HSE06 gives CuNiCo$_{6}$Al$_{4}$ in I4/mmm (remark: doubtful: the cell isn't fully relaxed) a magnetization M of 0.68 Bohr magnetons per atom.
LDA predicts that CoPd in Pmma has a magnetization M of 1.08 Bohr magnetons per atom. In experiments on CoPd (Fm-3m), the saturation moment per atom is 1.16 μB (extrapolated to 0 K and infinite field, magnetic induction).
PBEsol gives the (100) face of GdPt$_{2}$Ge$_{2}$ in P4/nmm (d$_{slab}$ = 8.5 Å) a magnetization M of 1.40 Bohr magnetons per atom.
HISS predicts that the (100) face of PdNi$_{4}$Cu$_{4}$ in I4/mmm (d$_{slab}$ = 7.6 Å) has a magnetization M of 0.44 Bohr magnetons per atom.
r²SCAN+rVV10 gives YFeF$_{6}$ in C2/m a magnetization M of 0.62 Bohr magnetons per atom.
HSE06 gives Mn$_{2}$NiAl$_{3}$ in P4/mmm a magnetization M of 1.12 Bohr magnetons per atom.
HSE06 gives the (100) face of Fe$_{3}$Al in I4/mmm (d$_{slab}$ = 6.0 Å) (remark: doubtful: the run may have ended in a false, metastable or unconverged electronic or spin state) a magnetization M of 2.10 Bohr magnetons per atom.
HSE06 gives the (110) face of MnRhCoSi in F$\bar{4}$3m (d$_{slab}$ = 8.1 Å) a magnetization M of 1.37 Bohr magnetons per atom.
PBEsol predicts that the (100) face of MnCo$_{4}$Ni$_{8}$ in C2/m (d$_{slab}$ = 7.8 Å) has a magnetization M of 1.19 Bohr magnetons per atom.
r²SCAN+rVV10 predicts that the (001) face of MnSe$_{2}$O$_{5}$ in C2/c (d$_{slab}$ = 12.7 Å) has a magnetization M of 0.62 Bohr magnetons per atom.
HSE06 gives a slab cut parallel to the (001) plane of RaCrS$_{2}$ (around 9 Å in thickness, indices relative to the ordered structure's axes, outermost S exchanged for Se) a magnetization M of 1.00 Bohr magnetons per atom.
r2SCAN predicts that the (100) face of Sr$_{2}$GdO$_{4}$ in Pbam (d$_{slab}$ = 15.3 Å) has a magnetization M of 0.86 Bohr magnetons per atom.
HSE06 gives a slab cut parallel to the (100) plane of ZrCoPt$_{2}$ (film thickness ca. 8 Å, Miller indices {110} in the underlying tetragonal lattice, Fe substitution at the outermost Co positions) a magnetization M of 0.51 Bohr magnetons per atom.
PBEsol predicts that the (100) surface of Rh4CoNi5 in C2/m (6.4 Å film) has a magnetization M of 0.90 Bohr magnetons per atom.
r²SCAN+rVV10 predicts that the (100) surface of LiSr2RuO6 in I4/m (10.9 Å film) has a magnetization M of 0.10 Bohr magnetons per atom.
HSE06 predicts that the (110) face of Sc$_{3}$MnNi$_{2}$ in P4/mmm (d$_{slab}$ = 6.6 Å) has a magnetization M of 0.66 Bohr magnetons per atom.